First-principles data

r2SCAN run on hafnium pyroarsenate (HfAs2O7) (space group #148) finished: formation energy = -2.0 eV per atom
r2SCAN run on BaAuSb (space group P63/mmc) finished: formation energy = -1.1 eV per atom
r2SCAN run on SrP5 (space group #11) finished: formation energy = -0.5 eV per atom
r2SCAN run on Cs2LiNbS4 (space group #5) finished: formation energy = -1.5 eV per atom
r2SCAN run on YOsB2 (space group Pnma) finished: formation energy = -0.6 eV per atom
r2SCAN run on CrB-type yttrium monosilicide finished: formation energy = -0.9 eV per atom; vs measured: formation enthalpy -135 kJ/mol, or -0.698 eV/atom (298 K)
r2SCAN+rVV10 run on ScMoO4 (space group C2/m) finished: formation energy = -2.8 eV per atom
r2SCAN run on ThRe2Si2 (space group #139) finished: formation energy = -0.5 eV per atom
r2SCAN+rVV10 run on thorium ditelluride (ThTe2) (space group #71) finished: formation energy = -1.4 eV per atom
HSE06 run on Rb2Pb2O3 (space group #166) finished: formation energy = -1.2 eV per atom
r2SCAN+D4 run on GaOF (space group Pmn21) finished: formation energy = -2.5 eV per atom
r2SCAN run on Li2PtSi2 (space group #166) finished: formation energy = -0.5 eV per atom
r2SCAN+rVV10 run on CsClO2 (space group #63) finished: formation energy = -0.9 eV per atom
r2SCAN run on Ca2ZnGa2Si (space group #187) finished: formation energy = -0.5 eV per atom
r2SCAN run on BaAu2Sb2 (space group P4/nmm) finished: formation energy = -0.7 eV per atom
r2SCAN run on SrCd4 (space group #139) finished: formation energy = -0.3 eV per atom
optB86b-vdW run on orthorhombic germanium selenide finished: formation energy = -0.2 eV per atom; vs measured: formation enthalpy -50.3 kJ/mol, or -0.26066 eV/atom (298.15 K)
PBEsol run on LiZnIn (space group #187) finished: formation energy = -0.2 eV per atom
r2SCAN run on ScZrN2 (space group R-3m) finished: formation energy = -2.1 eV per atom
PBEsol run on Nb12AlGe2Te (space group #202) finished: formation energy = -0.3 eV per atom
r2SCAN run on TiBi (space group #194) finished: formation energy = -0.2 eV per atom
PBE run on CaCuH3 (space group Pm-3m) finished: formation energy = -0.3 eV per atom
r2SCAN+rVV10 run on AgI3 (space group Cm) finished: formation energy = -0.1 eV per atom
r2SCAN run on KBeVO4 (space group I-4) finished: formation energy = -2.7 eV per atom